Calculated properties

the reaction (CH3)3CNH2* → (CH3)3CNH* + H* on Al-terminated Al3Ta(110) precovered with 17.2 Al per nm², 1.4 nm² cell
functional: rev-vdW-DF2
remark: this method missed its lab check on clean surfaces' barriers
activation barrier from the adsorbed reactant: 1.15 eV
reverse activation barrier from the separately adsorbed products: 1.56 eV
energy of the transition state relative to the gas-phase reactant: 0.16 eV
energy of the transition state less that on the clean surface, both relative to the gas: 0.14 eV

In-Zn-O in the amorphous phase (In:Zn at. ratio 2:1), Zn atom (bonded to 4 O; 3.61 Å from the defect) (the higher in shift of 2 such) at an O vacancy (charge 0; the missing O was bonded to 1 In and 3 Zn; nearest metals Zn at 1.9 Å, In at 2.2 Å, Zn at 2.3 Å, Zn at 2.3 Å and In at 3.3 Å)
functional: r2SCAN
remark: not checked against measurements; a learned potential made the glass; includes a lasting rearrangement of the glass; with the core hole its sign may differ
initial-state Zn 1s binding-energy shift (relative to its element's mean in the defect-free film): 0.09 eV
initial-state Zn 1s binding-energy shift (relative to the same atom without the defect): -0.06 eV

dissociation of adsorbed Ru(dmbd)(CO)3 into adsorbed Ru(CO)3 and adsorbed dmbd on Ru(0001) carrying 3.8 preadsorbed CO per nm², 1.59 nm² cell, dmbd: 2,3-dimethylbutadiene
functional: r2SCAN+rVV10//rev-vdW-DF2
remark: the same calculation in rev-vdW-DF2 missed its lab check on clean surfaces' barriers; the barrier may be far too high, as the top wasn't joined to the reactant; no saddle, as the path falls straight to the products
energy of the proposed path's top relative to the gas-phase reactant: -3.77 eV

In-Zn-O in the amorphous phase (In:Zn at. ratio 1:5), O atom (bonded to 1 In and 3 Zn; 2.44 Å from the defect) at an O vacancy with one H 2.2 Å away (charge -1; as H on metal; the missing O was bonded to 4 Zn; the metals nearest to the vacant site are Zn at 1.6 Å, Zn at 1.6 Å, Zn at 1.9 Å, Zn at 2.3 Å and Zn at 3.4 Å)
functional: r2SCAN
remark: not checked against measurements; a learned potential made the glass; it may ionize in a larger cell; metals trap two of the electrons, and in HSE06 such forms are almost never as stable as charge +1; without the cell's charged background, about 0.2 eV higher per unit of positive charge; with the core hole its sign may differ
initial-state O 1s binding-energy shift (relative to its element's mean in the defect-free film): -0.35 eV
initial-state O 1s binding-energy shift (relative to the same atom without the defect): -0.18 eV

InGaZnO4 in P2/m, W on In's site next to a vacancy of Ga, with its cations ordered, on the In site with 6 O neighbours at a mean 2.19 Å, net spin 1 μB at charge +1 and 0 μB at charge 0, in a metastable form at charge +1
functional: DD-r2SCAN + one-dimensional multiphonon theory with HSE06 coupling
remark: the same atoms are lower as another defect; from an extrapolated curve; such values missed their lab check badly, and real capture can be far faster
direct multiphonon capture cross-section at 300 K (hole capture at charge 0): 3.3e-15 cm²

HfSiO4 in I41/amd, Sb on Hf's site, net spin 1 μB at charge -2 and 0 μB at charge -3
functional: r2SCAN
remark: one charge is never the lowest (negative U); a lower electronic state was found; such values missed their lab check
relaxation energy (charge -2, from the geometry of charge -3): 2.48 eV
relaxation energy (charge -3, from the geometry of charge -2): 1.31 eV

transition state in the aqueous oxidation of the Ge-Ge bond of GeH2(GeH3)-GeH3 (a cluster model of germanium) by Br2, 3 further explicit waters, etchant at 1 mol/L, one-step oxidation; at this point: 2 Ge-Br bonds form, Ge-Ge breaks and Br-Br breaks
functional: B3LYP-D4/C-PCM
Ge-Ge distance (bond to the leaving group): 2.738 Å
magnitude of the imaginary frequency: 129 cm-1
Ge-Br distance (forming bond): 2.813 Å
angle between the forming bond and the bond to the leaving group: 63 degrees

SiO2(101) (α-cristobalite, 4.9 single silanols/nm²), band of the O-H stretch of weakly hydrogen-bonded OH bonded to Si (the lower in wavenumber of 2 such; one mode per cell) at the reacting site after the step O-SiMe3* + [AlMe2(OiPr)]2 → O-Al2Me3(OiPr)2* + SiMe4 (earlier: SiMe3(NMe2) binds at O-H and loses NMe2 as HNMe2), cell area 1.6 nm²
functional: rev-vdW-DF2
remark: not checked against measurements; the product may have lower forms
infrared intensity (per cell, field normal to the surface): 73 km/mol

Ga-Zn-O in the amorphous phase (Ga:Zn at. ratio 1:5), O atom (bonded to 4 Zn; 2.99 Å from the defect) at interstitial H (charge -1; as H on metal; nearest metals Zn at 1.7 Å, Zn at 2.0 Å, Zn at 2.4 Å, Zn at 2.5 Å and Zn at 2.9 Å)
functional: r2SCAN
remark: not checked against measurements; a learned potential made the glass; usually not the lowest form at this charge; without the cell's charged background, about 0.2 eV higher per unit of positive charge; with the core hole its sign may differ
initial-state O 1s binding-energy shift (relative to its element's mean in the defect-free film): -0.05 eV
initial-state O 1s binding-energy shift (relative to the same atom without the defect): -0.08 eV

Zn+Hf co-substituted rocksalt Al0.75Sc0.25N (cation-site fractions: 2.08% Zn, 2.08% Hf), zero external stress, random alloy modelled by one Al34Sc12HfZnN48 SQS
functional: r2SCAN+rVV10
effective coordination number of Hf: 5.9
mean bond length of Hf: 2.130 Å
effective coordination number of N: 5.8
mean bond length of N: 2.084 Å

solid Cr(C8H11)2 (C8H11 has SMILES CC1(C)C=C[CH-]C=C1), crystal of discrete molecules, P212121, 4 f.u. per primitive cell
functional: r2SCAN-D4//rev-vdW-DF2
remark: the same calculation in rev-vdW-DF2 missed its lab check on differences between like compounds
static sublimation energy (no vibrations): 82.9 kJ/mol
sublimation enthalpy at 298 K (estimated as the static energy minus 2RT): 78.0 kJ/mol
D4 dispersion part of the static sublimation energy: 60.3 kJ/mol

Si₂Ge-back-bonded Ge dangling bond near the interface of SiO2 with strain-free Si0.75Ge0.25(001), 1.4 Å into the Si0.75Ge0.25 from interface 1, total charge 0, reaction: Ge• + HF → Ge-F + H
functional: HISS
remark: one path at one site in one model; not checked against measurements
reaction energy from separated reactants to separated products: 1.39 eV

interstitial Ta atom in amorphous hydrogenated silicon carbonitride, a-SiCN:H, containing 39 at.% H, in charge state +3, E_F = (E_VBM + E_CBM)/2, averaged over the most favourable site per cell
functional: DD-PBE0 on r2SCAN geometries
remark: not checked against measurements; the glass is a bond-switching model; an electronic state is unsure; the glass settled further in some cells
solution energy (against a free Ta atom): -1.98 eV

bare Cu(100), ordered monolayer of the sulfonic acid C6H6O3S (R-SO3H → RSO3* + ½ H2, R = phenyl), 3.94 molecules per nm², 2 per cell
functional: optB88-vdW on rev-vdW-DF2 geometries
remark: not checked against measurements; noisy by about 0.05 eV
work function of the uncoated surface: 4.83 eV

formation of CN* and H* from HCN* on the Al/Ir-terminated IrAl(110) slab with Al preadsorbed at an areal density of 15.6 nm⁻², surface cell area 1.02 nm²
functional: rev-vdW-DF2
remark: this method missed its lab check on clean surfaces' barriers
activation barrier from the adsorbed reactant: 1.83 eV
energy of the transition state relative to the gas-phase reactant: 0.12 eV
energy of the transition state less that on the clean surface, both relative to the gas: 0.47 eV

alpha-Al2O3 in R-3c, Cr on Al's site, charge -1, 4 unpaired electrons, no free-carrier scattering, 1e20 defects/cm³
functional: r2SCAN + T-matrix and Boltzmann transport
remark: this method missed its lab check on dopants that give free carriers; leaves out scattering by the defect's spin or reorientation
mean phonon-defect scattering rate from the mass change alone (2 THz): 0.066 ns⁻¹
mean phonon-defect scattering rate from the mass change alone (3 THz): 0.40 ns⁻¹
mean phonon-defect scattering rate from the mass change alone (4 THz): 1.7 ns⁻¹
mean phonon-defect scattering rate from the mass change alone (6 THz): 25 ns⁻¹
mean phonon-defect scattering rate from the mass change alone (8 THz): 63 ns⁻¹
mean phonon-defect scattering rate from the mass change alone (12 THz): 31 ns⁻¹

amorphous indium gallium zinc oxide with an atomic ratio of In:Ga:Zn = 3:1:2, O vacancy holding two H (charge +2)
functional: r2SCAN
remark: not checked against measurements; a learned potential made the glass; without the cell's charged background, about 0.2 eV higher per unit of positive charge; with the core hole its sign may differ; some sites include a lasting rearrangement of the glass
initial-state O 1s binding-energy shift (averaged over the O other than a hydroxyl's within 4 Å of the defect, relative to the same atoms without it, mean over 7 sites): 0.13 eV
initial-state O 1s binding-energy shift (averaged over the O other than a hydroxyl's within 4 Å of the defect, relative to the same atoms without it, lowest of 7 sites): -0.05 eV
initial-state O 1s binding-energy shift (averaged over the O other than a hydroxyl's within 4 Å of the defect, relative to the same atoms without it, highest of 7 sites): 0.19 eV

zirconium(IV) silicate (ZrSiO4) in I41/amd, palladium incorporated on the silicon sublattice
functional: r2SCAN
distance from the Pd atom to its nearest neighbour, O (charge +2): 1.82 Å
displacement of the Pd atom from the lattice site (charge +2): 0.03 Å
distance from the Pd atom to its nearest neighbour, O (charge +1): 1.83 Å
displacement of the Pd atom from the lattice site (charge +1): 0.05 Å
distance from the Pd atom to its nearest neighbour, O (charge 0): 1.84 Å
displacement of the Pd atom from the lattice site (charge 0): 0.17 Å

SiH4(ad) → SiH3(ad) + H(ad) on Ni/Si-terminated NiSi(111) precovered with CO at 8.6 × 10¹⁴ cm⁻², surface cell area 1.16 nm²
functional: optB88-vdW//rev-vdW-DF2
remark: the same calculation in rev-vdW-DF2 missed its lab check on clean surfaces' barriers; the surface itself rearranges; the layer rearranges into a higher form than its reference, and a lower one may exist; the barrier may be too low, as DFT didn't follow the whole path
activation barrier from the adsorbed reactant: 1.34 eV
reverse activation barrier from the separately adsorbed products: 1.77 eV
energy of the transition state relative to the gas-phase reactant: 0.97 eV

rock-salt ZrN in Fm-3m, Hf on Zr's site
functional: PBEsol
remark: not checked against measurements
change in formation energy at a hydrostatic volume change of -1.5%: -19 meV
change in formation energy at a hydrostatic volume change of +1.5%: 18 meV
change in formation energy at -2% biaxial strain in the (001) plane: -44 meV
change in formation energy at +2% biaxial strain in the (001) plane: 37 meV
change in formation energy at -1% strain under uniaxial stress along [100]: -9 meV
change in formation energy at +1% strain under uniaxial stress along [100]: 8 meV

cadmium(II) telluride (CdTe), tin incorporated on the cadmium sublattice, μ_i = μ_i(pure element) for every species
functional: HSE06
remark: not checked against measurements
formation energy with Fermi level in mid gap: 1.53 eV
most stable charge with Fermi level in mid gap: 1 e
formation energy with Fermi level at valence band top (charge +2): 0.08 eV
formation energy with Fermi level at valence band top (charge +1): 0.74 eV
formation energy with Fermi level at valence band top (charge 0): 1.72 eV

V substituted at the Ta position in non-crystalline Ta4N, avg. over sites
functional: RPBE on r2SCAN geometries
remark: not checked against measurements; a learned potential made the glass; sites were chosen for an easy hop of the host's atom
binding energy to a neighbouring Ta vacancy (positive if they attract): -0.23 eV
barrier to hop into a neighbouring Ta vacancy: 0.84 eV
activation energy of the vacancy hop relative to Ta's own (barrier difference less binding): 0.32 eV

Al(C2H5)F(ads) → Al(C2H5)(ads) + F(ads) on RuAl(110)
functional: non-spin-polarized r2SCAN+rVV10//rev-vdW-DF2 in VASP
remark: the same calculation in rev-vdW-DF2 missed its lab check; these minima needn't be the lowest
forward barrier from the local minimum just before the transition state: 0.341 eV
reverse barrier from the local minimum just after the transition state: 0.032 eV

atomic Cl adsorbed on Co/Si-terminated CoSi(100) precovered with 1.9 (EtCp) per nm², 1.56 nm² cell
functional: RPBE//rev-vdW-DF2
remark: the same calculation in rev-vdW-DF2 missed its lab check on clean surfaces; the clean surface's cell may differ in width
change in adsorption energy from the clean surface (positive if weaker): -0.10 eV